First-principles data

transition-state theory on r2SCAN+rVV10 predicts that the reaction Ru(dmbd)(CO)3 → Ru(dmbd)(CO)2* + CO* (Ru(dmbd)(CO)3 = tricarbonyl(2,3-dimethylbutadiene)ruthenium) at a full inhibitor layer of ethanol (bound by EtOH → C2H5O* + ½ H2; 6.7 per nm²), less one molecule per cell, on TiN(100) (clean surface) (at a gas pressure of 10 Pa, in a 1.78 nm² simulation cell) (remark: not checked against measurements; with estimated vibrations) has a log10 of the backward rate constant (s⁻¹) at 250 °C of 5.2.

transition-state theory on optB88-vdW//r2SCAN+rVV10 predicts that the reaction N-H* + SiMe2Cl2 → N-SiMe2Cl* + HCl (SiMe2Cl2 = dichlorodimethylsilane) on NH₂/NH-terminated amorphous Si₃N₄ (4.3 NH₂/nm², 4.3 NH/nm²) (at a gas pressure of 10 Pa, in a 1.16 nm² simulation cell) (remark: r2SCAN+rVV10 missed its lab check on sticking probabilities; its edge-sharing tetrahedra may be unusually reactive; one patch of a glass that a learned potential made; other bonds change too; the adsorbed by-product has given its proton to another atom; the slab has a lower form) has a log10 of the backward rate constant (s⁻¹) at 250 °C of 0.1.

transition-state theory on ωB97M-V//r2SCAN+rVV10 predicts that the reaction [C5H9O2]* + Hf(NMe2)4 → NMe2* + [C5H9O2]Hf(NMe2)3* (Hf(NMe2)4 = tetrakis(dimethylamido)hafnium) at a full inhibitor layer of pivalic acid (bound by tBuCOOH + OH* → C5H9O2* + H2O; 3.3 per nm²) on amorphous HfO₂ with 6.7 OH/nm² (at a gas pressure of 10 Pa, in a 1.19 nm² simulation cell) (remark: not checked against measurements; a chelated product may be lower; a higher saddle may lie on the way; a product has no bond to the surface, and might desorb; an unconfirmed saddle; one patch of a glass that a learned potential made; with estimated vibrations) has a log10 of the backward rate constant (s⁻¹) at 250 °C of 5.9.

transition-state theory on r2SCAN+rVV10 gives the reaction Ru(EtCp)2 → C14H17Ru* + H* (by C-H scission; Ru(EtCp)2 = bis(ethylcyclopentadienyl)ruthenium) at a full inhibitor layer of aniline (bound by aniline → C6H6N* + ½ H2; 1.9 per nm²) on clean Ru(0001) surface (at a gas pressure of 10 Pa, in a 1.57 nm² simulation cell) (remark: not checked against measurements; with estimated vibrations) a log10 of the backward rate constant (s⁻¹) at 250 °C of 5.8 and a log10 of the probability of reaction per gas-surface collision at 250 °C of 0.0.

transition-state theory on r2SCAN+rVV10 predicts that the reaction Hf(NMe2)4 → C8H23HfN4* + H* (by C-H scission; Hf(NMe2)4 = tetrakis(dimethylamido)hafnium) at a full inhibitor layer of pyridine (bound by pyridine → C5H4N* + ½ H2; 4.7 per nm²), less one molecule per cell, on clean Cu(111) surface (at a gas pressure of 10 Pa, in a 1.48 nm² simulation cell) (remark: not checked against measurements; a product has no bond to the surface, and might desorb; from a constrained structure, not a true saddle; with estimated vibrations) has a log10 of the backward rate constant (s⁻¹) at 250 °C of 11.0.

transition-state theory on r2SCAN+rVV10 predicts that the reaction C2H5S* → C2H5* + S* at a full inhibitor layer of ethanethiol (bound by EtSH → C2H5S* + ½ H2; 5.9 per nm²) on bare Mo(110) (1.54 nm² cell) (remark: this method missed its lab check on layers' densities and losses; the products may lie far above their lowest places) has a log10 of the backward rate constant (s⁻¹) at 250 °C of 8.9.

transition-state theory on HSE06-D3(BJ)//r2SCAN+rVV10 gives the reaction O-H* + AsH3 → O-AsH2* + H2 on amorphous Al2O3 with 7.2 OH per nm² (1.11 nm² cell, gas at 10 Pa) (remark: r2SCAN+rVV10 missed its lab check on sticking probabilities; a lower path may exist; a product has no bond to the surface, and might desorb; includes a surface proton's move; one patch of a glass that a learned potential made; the slab has a lower form) a log10 of the backward rate constant (s⁻¹) at 250 °C of -0.2.

transition-state theory on r2SCAN+rVV10 gives the reaction HfCp(NMe2)3 → C11H22HfN3* + H* (by C-H scission; HfCp(NMe2)3 = (cyclopentadienyl)tris(dimethylamido)hafnium) at a full inhibitor layer of HCOOH (bound by HCOOH → CHO2* + ½ H2; 7.4 per nm²), less one molecule per cell, on clean W(110) surface (at a gas pressure of 10 Pa, in a 1.48 nm² simulation cell) (remark: not checked against measurements; a product has no bond to the surface, and might desorb; with estimated vibrations) a log10 of the backward rate constant (s⁻¹) at 250 °C of 10.5.

transition-state theory on rev-vdW-DF2//r2SCAN+rVV10 predicts that the reaction [C2H3O2]* + MoCl5 → Cl* + [C2H3O2]MoCl4* at a full inhibitor layer of acetic acid (bound by AcOH → C2H3O2* + ½ H2; 7.2 per nm²) on clean Pt(111) surface (at a gas pressure of 10 Pa, in a 1.67 nm² simulation cell) (remark: not checked against measurements; a product has no bond to the surface, and might desorb; an unconfirmed saddle; each molecule is taken to wait as the bound ion; with estimated vibrations) has a log10 of the backward rate constant (s⁻¹) at 400 °C of -8.7.

transition-state theory on rev-vdW-DF2//r2SCAN+rVV10 gives the reaction Ru(EtCp)* + H2 → RuH(EtCp)* + H* (with that H on an atom that held the fragment) on amorphous TiO₂ slab with a surface OH density of 4.1 nm⁻² after a single ligand exchange between Ru(EtCp)2 and O-H* giving O-Ru(EtCp)* and HEtCp (at a gas pressure of 10 Pa, in a 1.46 nm² simulation cell) (remark: not checked against measurements; one patch of a glass that a learned potential made) a log10 of the backward rate constant (s⁻¹) at 250 °C of 5.6.

transition-state theory on optB88-vdW//r2SCAN+rVV10 gives the reaction O-H* + MoF6 → O-MoF5* + HF at a full inhibitor layer of bis(dimethylamino)dimethylsilane (bound by SiMe2(NMe2)2 + H* → SiC4H12N* + C2H7N; 2.1 per nm²), less one molecule per cell, on amorphous SiO₂ with 4.1 OH/nm² (at a gas pressure of 10 Pa, in a 1.45 nm² simulation cell) (remark: not checked against measurements; one patch of a glass that a learned potential made; the reference layer relaxed to a lower form; the slab has a lower form; with estimated vibrations) a log10 of the backward rate constant (s⁻¹) at 400 °C of 6.6 and a log10 of the probability of reaction per gas-surface collision at 400 °C of -7.4.

transition-state theory on HSE06-D3(BJ)//r2SCAN+rVV10 predicts that the reaction [C4H12NSi]H* + Hf(NMe2)4 → [C4H12NSi]Hf(NMe2)3* + HNMe2 (Hf(NMe2)4 = tetrakis(dimethylamido)hafnium) at a full inhibitor layer of bis(dimethylamino)dimethylsilane (bound by SiMe2(NMe2)2 + 2 H* → SiC4H13N* + C2H7N; 2.0 per nm²) on amorphous WO₃ with an OH density of 4.1 nm⁻², as a model of native W oxide (at a gas pressure of 10 Pa, in a 1.46 nm² simulation cell) (remark: not checked against measurements; a structure isn't fully relaxed; from a constrained structure, not a true saddle; one patch of a glass that a learned potential made; other bonds change too; the reference layer relaxed to a lower form; with estimated vibrations) has a log10 of the backward rate constant (s⁻¹) at 250 °C of -6.3 and a log10 of the probability of reaction per gas-surface collision at 250 °C of -19.1.

transition-state theory on ωB97M-V//r2SCAN+rVV10 predicts that the reaction pyridine → C5H5N(H)* (in which the surface's O-H bond parts, with what it took from the surface in brackets) on amorphous Ta₂O₅ with 4.7 OH/nm² (at a gas pressure of 10 Pa, in a 1.27 nm² simulation cell) (remark: r2SCAN+rVV10 missed its lab check on sticking probabilities; from a constrained structure, not a true saddle; one patch of a glass that a learned potential made; the product isn't quite the equation's; the slab has a lower form; with estimated vibrations) has a log10 of the backward rate constant (s⁻¹) at 250 °C of 12.4.